Formula & Symmetry & Method & Result \\
\hline
BeMnTe3Tl & Cmcm & r²SCAN+rVV10 & calculated band-gap energy 0.0 eV \\
P2Se6SmTl & P2_1 & r²SCAN+rVV10 & G 15.0 GPa; tensile modulus 38.4 GPa; ν 0.28; D_calc 5.64 g/cm3; bulk modulus of elasticity 28.8 GPa; universal anisotropy index A^U 0.47 \\
CsAgHgTe2 & C2/m & r²SCAN+rVV10 & Te 5s orbital occupancy per atom 1.9; VBM-referenced center of mass of the occupied Te 5s partial DOS -11.20 eV; Te 5p orbital occupancy per atom 4.9; VBM-referenced center of mass of the occupied Te 5p partial DOS -2.34 eV \\
cubic Laves phase Zn2Zr & - & r2SCAN & N_4d(E_F) of Zr in states/(eV·Zr atom) 0.84; N_3d(E_F) of Zn in states/(eV·Zn atom) 0.013 \\
BiCuS2 & R-3m & r²SCAN with spin–orbit coupling & magnitude of the valence-band spin splitting 0.00 meV; valence-band spin-splitting coefficient α 0.00 eV Å; spin-splitting energy ΔE (CB) 0.00 meV; CB spin-splitting coefficient α 0.00 eV Å \\
Sr5RhAu2 & C2/c & r2SCAN & volume 34 Å³/atom \\
NRe2Zr4 & Fd-3m & r2SCAN & ratio of absorption cross-section to particle volume for a small sphere suspended in water at wavelengths of 400 to 700 nm 11 μm²/μm³; ratio of absorption cross-section to particle volume for a small sphere suspended in water at wavelengths of 700 to 1350 nm 3.5 μm²/μm³ \\
HoPtSb & F-43m & r2SCAN & Ho 5d orbital occupancy per atom 2.2; VBM-referenced center of mass of the occupied Ho 5d partial DOS -3.14 eV; Pt 5d orbital occupancy per atom 9.0; VBM-referenced center of mass of the occupied Pt 5d partial DOS -3.92 eV; Sb 5s orbital occupancy per atom 1.5; VBM-referenced center of mass of the occupied Sb 5s partial DOS -10.24 eV \\
O6PtSr2Y & Fm-3m & r2SCAN & Fermi-level DOS including spin-orbit effects 0.41 per eV per atom \\
AgCu3 & Cmmm & r2SCAN & imaginary part of the interband dielectric function at 0.5 eV 11; imaginary part of the interband dielectric function at 0.75 eV 2.9; imaginary part of the interband dielectric function at 1 eV 1.1; imaginary part of the interband dielectric function at 1.25 eV 0.56; imaginary part of the interband dielectric function at 1.5 eV 0.34; imaginary part of the interband dielectric function at 2 eV 5.6 \\
FeSn2O2Cl2 & C2/m & r²SCAN+U+rVV10 & maximum spin moment within an atomic sphere 3.37 μ_B \\
Au2BiCa2 & P4/mbm & r²SCAN+rVV10 & N_3d(E_F) of Ca in states/(eV·Ca atom) 0.23; N_5d(E_F) of Au in states/(eV·Au atom) 0.030; N_6s(E_F) of Bi in states/(eV·Bi atom) 0.029; N_6p(E_F) of Bi in states/(eV·Bi atom) 0.47 \\
CuPaPb2S5 & Cmc2_1 & r2SCAN & average Pb Bader charge 1.12 e; average Cu Bader charge 0.52 e; average Pa Bader charge 2.30 e; average S Bader charge -1.01 e \\
TlAgUS3 & Cmcm & r²SCAN+rVV10 & electron band mass 4.60 m_e \\
CuMoO4-III & P-1 & r2SCAN & Cu 3d orbital occupancy per atom 9.2; VBM-referenced center of mass of the occupied Cu 3d partial DOS -1.99 eV; Mo 4d orbital occupancy per atom 3.4; VBM-referenced center of mass of the occupied Mo 4d partial DOS -4.79 eV; O 2p orbital occupancy per atom 4.8; VBM-referenced center of mass of the occupied O 2p partial DOS -3.35 eV \\
Ba2CaGe4Zn3 & P-4m2 & r2SCAN & absolute value of eQV_zz/h at the calcium nucleus 1.24 MHz; highest pure quadrupole resonance frequency of calcium 0.265 MHz \\
high-pressure O9P2V2 & - & r²SCAN+U shifted to the HSE06 gap & long-wavelength limit of the optical refractive index n_∞ 1.87; electronic dielectric constant 3.49; refractive index at a wavelength of 589 nm 1.90; zero-frequency electronic birefringence Δn(0) 0.275; birefringence at 589 nm 0.300; Abbe coefficient 32 \\
Ce2MgNi2 & P4/mbm & r2SCAN & formation enthalpy -0.2 eV atom⁻¹ \\
Ca4N4Se & Pnma & HSE06 & calculated band-gap energy 0.0 eV \\
Cu5Pt6Ta & Cmmm & r2SCAN & ratio of absorption cross-section to particle volume for a small sphere suspended in water at wavelengths of 400 to 700 nm 12 μm²/μm³; ratio of absorption cross-section to particle volume for a small sphere suspended in water at wavelengths of 700 to 1350 nm 4.5 μm²/μm³ \\
AsIrSc & P-62m & r2SCAN & Fermi-level DOS including spin-orbit effects 0.49 per eV per atom \\
PtC10N2H10Cl4 & C2/m & r²SCAN+rVV10 & atomization energy per atom with SOC 4.70 eV atom⁻¹ \\
Pt3Rh3Ru2 & Immm & r2SCAN & formation enthalpy 0.0 eV atom⁻¹ \\
ZrNiSb & Pnma & r2SCAN & N_4d(E_F) of Zr in states/(eV·Zr atom) 0.81; N_3d(E_F) of Ni in states/(eV·Ni atom) 0.41; N_5s(E_F) of Sb in states/(eV·Sb atom) 0.007; N_5p(E_F) of Sb in states/(eV·Sb atom) 0.092 \\
C8H10K4O13 & C2 & r²SCAN+rVV10 & O 2p orbital occupancy per atom 4.8; VBM-referenced center of mass of the occupied O 2p partial DOS -3.12 eV \\
Ga6Hf5 & Cmmm & r2SCAN & volume 18 Å³/atom \\
Am4Cu3Ni & Pm & r2SCAN & EFG tensor eigenvalue V_zz for Ni 3.27 ×10²¹ V/m²; EFG asymmetry parameter η at the Ni site 0.17; absolute value of eQV_zz/h at the nickel nucleus 12.8 MHz; highest pure quadrupole resonance frequency of nickel 6.43 MHz \\
AgGa3Sn4Sr2 & P-4m2 & r2SCAN & calculated band-gap energy 0.0 eV \\
Nb2V3Cr & R-3m & r2SCAN & Drude plasma energy ħΩ_p 3.02 eV; Fermi velocity v_F (rms) 2.84 ×10⁵ m/s; electrical resistivity times electron MFP 18.9 ×10⁻¹⁶ Ω m²; lowest Drude plasma frequency 2.79 eV; max. plasma freq. 3.44 eV; ρλ along the most favorable axis 14.9 ×10⁻¹⁶ Ω m² \\
BiBr4I & C2/c & r²SCAN+rVV10 shifted to the HSE06 gap & refractive index n along [010] at λ = 589 nm 2.17; principal refractive index at 589 nm (axis inclined 40° to c) 2.17; refractive index n at 43° from [100] (λ = 589 nm) 2.81 \\
Fr3H2Sb & P-1 & r²SCAN+rVV10 & calculated smallest valence-to-conduction band separation at the same k-point 1.44 eV; calculated band gap in the presence of spin-orbit coupling 1.34 eV; calculated minimum direct band gap with spin-orbit coupling 1.45 eV \\
Y2Au4InGa3 & P-4m2 & r2SCAN & formation enthalpy -0.6 eV atom⁻¹ \\